{"compound": "MgGeIn2Sb2O8", "space_group": "Cm", "method": "GAM", "hole effective mass (harmonic mean over directions) [m_0]": 2.642}
{"compound": "ordered Ga0.8Al0.2P0.4As0.6", "space_group": "Imm2", "system": "ε_biax = +1.2% in the (010) plane", "method": "PET-MAD-S 1.6 (machine-learned potential)", "elastic strain energy [meV/atom]": 2.966, "mean in-plane stress (negative in compression) [GPa]": 1.784}
{"compound": "Pt8Al", "space_group": "I4/mmm", "system": "under uniaxial strain of -2% in the [001] direction", "method": "DFT (LDA)", "mean atomic volume [Å³/atom]": 14.6}
{"compound": "GdScCu4", "space_group": "Pmna", "method": "DFT-PBEsol", "near-Fermi-level density of states (DOS, window half-width ≈ 0.4 eV) [states/eV per atom]": 0.730, "spin polarisation near the Fermi level [%]": -6.78, "highest spin magnetic moment among all atomic sites [μB]": 7.020}
{"compound": "SrGa2PtO6", "space_group": "R-3", "method": "DFT-PBEsol", "speed of sound (shear waves, polycrystal) [km/s]": 2.913, "Debye temperature (elastic) [K]": 405.8}
{"compound": "Hg3Zn3S4Se2", "space_group": "P3m1", "system": "+0.75% uniaxial strain along [11-20]", "method": "hybrid DFT (HSE06)", "calculated band gap Eg [eV]": 0.71}
{"compound": "Fe7Co2Al3", "space_group": "Immm", "system": "ordering with Immm symmetry, 33% of pairs unlike", "method": "EAM (force field)", "mean atomic volume [Å³/atom]": 12.4}
{"compound": "Zr2Ta2NbFe", "space_group": "C2/m", "method": "DFT-PBEsol", "remark": "doubtful: the average over energy may be far from the value at the Fermi level itself, and can even change the other way", "near-Fermi-level density of states (DOS, window half-width ≈ 0.2 eV) [states/eV per atom]": 0.859}
{"compound": "Zr3Te", "space_group": "I-4", "method": "OFR2", "near-Fermi-level density of states (DOS, window half-width ≈ 0.4 eV) [states/eV per atom]": 0.792}
{"compound": "BaLaNO", "space_group": "Pca2_1", "method": "AM05", "remark": "doubtful: it includes the strain energy of another functional's geometry", "enthalpy of formation [eV/atom]": -2.03}
{"compound": "ordered Ta1.5Nb0.5O5", "space_group": "P1", "system": "under uniaxial strain of +3% in the [100] direction", "method": "hybrid DFT (HSE06)", "calculated min. direct gap [eV]": 4.594}
{"compound": "HfSnS2Te2", "space_group": "P-3m1", "method": "r2SCAN-L", "remark": "doubtful: it includes the strain energy of another functional's geometry", "enthalpy of formation [eV/atom]": -0.70}
{"compound": "Ti2NbAl", "space_group": "P4/mmm", "system": "using the Ti2MoAl cell parameters", "method": "HSE12s", "near-Fermi-level density of states (DOS, window half-width ≈ 0.2 eV) [states/eV per atom]": 0.776, "Fermi-surface average of vF [10⁵ m/s]": 4.659}
{"compound": "güggenite (MgCu2O3)", "system": "shear strain of +4.5% between the [100] and [001] directions", "method": "DFT (r2SCAN)", "near-Fermi-level density of states (DOS, window half-width ≈ 0.4 eV) [states/eV per atom]": 0.350, "elastic strain energy [meV/atom]": 4.013, "shear stress τ [GPa]": 2.834}
{"compound": "InSnSb", "space_group": "R3m", "method": "DFT (r2SCAN)", "near-Fermi-level density of states (DOS, window half-width ≈ 0.2 eV) [states/eV per atom]": 0.409}
{"compound": "MgCN2", "space_group": "R-3m", "method": "hybrid DFT (HSE06)", "electron effective mass m* [m_0]": 0.86}
{"compound": "Na2CuSbS4", "space_group": "Amm2", "system": "ε_biax = +3% in the (001) plane", "method": "DFT-PBEsol", "remark": "doubtful", "near-Fermi-level density of states (DOS, window half-width ≈ 0.2 eV) [states/eV per atom]": 0.707, "elastic strain energy [meV/atom]": 4.215}
{"compound": "Mg2OsGa3", "space_group": "R-3m", "method": "DFT (r2SCAN)", "enthalpy of formation [eV/atom]": -0.21}
{"compound": "C", "space_group": "R-3m", "system": "shear strain of +1.2% between the [1-100] and [11-20] directions", "method": "hybrid DFT (HSE06)", "calculated band gap Eg [eV]": 0.00, "experiment": "unstrained C (phase not stated): band gap = 5.47 eV (indirect)"}
{"compound": "LaW2SiGeC", "space_group": "P4mm", "method": "DFT (r2SCAN)", "K0 [GPa]": 180}
{"compound": "TiBi", "space_group": "P63/mmc", "system": "started as NiAs type", "method": "hybrid DFT (HSE06)", "near-Fermi-level density of states (DOS, window half-width ≈ 0.2 eV) [states/eV per atom]": 0.605, "Fermi-surface average of vF [10⁵ m/s]": 3.462}
{"compound": "ordered ZnS0.5Se0.5", "space_group": "R3m", "method": "LDA (VWN)", "remark": "doubtful: it includes the strain energy of another functional's geometry", "total energy with respect to the Cm structure [meV/atom]": -1.82}
{"compound": "HfZr2PdNi3As4", "space_group": "Pm", "method": "SevenNet-l3i5 (machine-learned potential)", "mean atomic volume [Å³/atom]": 16.8}
{"compound": "Rh4CuAl3", "space_group": "Pmmm", "system": "P = 3 GPa", "method": "DFT (r2SCAN)", "near-Fermi-level density of states (DOS, window half-width ≈ 0.2 eV) [states/eV per atom]": 0.401}